## Mg3AuAg2 [P-3m1], neutral Ag-on-Au antisite (Ag_Au), 36-atom supercell
r2SCAN results
mean outward relaxation of the nearest neighbours around the defect: 0.038 Å
maximum host-atom displacement: 0.046 Å

## Hf3Pd4 [R-3], neutral Hf-on-Pd antisite (14-fold site), 28-atom cell
r2SCAN results
mean outward relaxation of the nearest neighbours around the defect: -0.004 Å
maximum host-atom displacement: 0.171 Å

## WMo2VSe8 [Pmm2], neutral W-on-Se antisite (W_Se) (next to 2 Mo and 1 V), 24-atom supercell
r2SCAN+rVV10 results
mean outward relaxation of the nearest neighbours around the defect: -0.060 Å
maximum host-atom displacement: 0.185 Å

## Cd3ZnS4 [Cc], neutral S vacancy (site 4 of 4), 32-atom cell
r2SCAN results
mean outward relaxation of the nearest neighbours around the defect: -0.444 Å
maximum host-atom displacement: 0.597 Å

## La2Au6Al [P-3m1], neutral Au-on-La antisite (Au_La), 27-atom supercell
r2SCAN results
remark: doubtful: the result may have an error that comes from the set-up or the analysis
mean outward relaxation of the nearest neighbours around the defect: -0.046 Å

## Nb4InSiC2 [P-6m2], neutral vacant Si site (Va_Si), 32-atom supercell
r2SCAN results
mean outward relaxation of the nearest neighbours around the defect: 0.005 Å
maximum host-atom displacement: 0.102 Å

## Sr3Ir4Sn4 [I-42m], neutral Ir-on-Sn antisite (Ir_Sn), 33-atom supercell
r2SCAN results
mean outward relaxation of the nearest neighbours around the defect: -0.094 Å
maximum host-atom displacement: 0.207 Å

## LiIrF6 [R-3], neutral Ir vacancy, 32-atom cell
r2SCAN results
mean outward relaxation of the nearest neighbours around the defect: 0.201 Å
maximum host-atom displacement: 0.256 Å

## Pd7Ge [Fm-3m], neutral vacant Ge site (Va_Ge), 32-atom supercell
r2SCAN results
mean outward relaxation of the nearest neighbours around the defect: -0.004 Å
maximum host-atom displacement: 0.008 Å

## HgSnS [P-1], neutral Hg-on-Sn antisite (Hg_Sn), 36-atom supercell
PBEsol results
mean outward relaxation of the nearest neighbours around the defect: 0.125 Å
maximum host-atom displacement: 0.308 Å

## HfTaPd6 [P63/mmc], neutral Pd-on-Ta antisite, 48-atom cell
r2SCAN results
mean outward relaxation of the nearest neighbours around the defect: 0.045 Å
maximum host-atom displacement: 0.048 Å

## Pb2Sn2S3Se [P4mm], neutral S-on-Se antisite, 32-atom cell
r2SCAN results
mean outward relaxation of the nearest neighbours around the defect: -0.050 Å
maximum host-atom displacement: 0.242 Å

## LiRaAgAs2 [I-4m2], neutral Ag-on-Li antisite, 25-atom cell
r2SCAN results
mean outward relaxation of the nearest neighbours around the defect: 0.043 Å
maximum host-atom displacement: 0.049 Å

## Y5Zn2Bi [I4/mcm], neutral vacant Zn site (Va_Zn), 32-atom supercell
r2SCAN results
mean outward relaxation of the nearest neighbours around the defect: -0.018 Å
maximum host-atom displacement: 0.208 Å

## Cd4Hg3ZnS8 [Pm], neutral Hg-on-Cd antisite (site 3 of 4), 32-atom cell
r2SCAN results
mean outward relaxation of the nearest neighbours around the defect: 0.020 Å
maximum host-atom displacement: 0.028 Å

## Nb4MoCN4 [P3m1], neutral N-on-C antisite, 40-atom cell
r2SCAN results
mean outward relaxation of the nearest neighbours around the defect: 0.000 Å
maximum host-atom displacement: 0.012 Å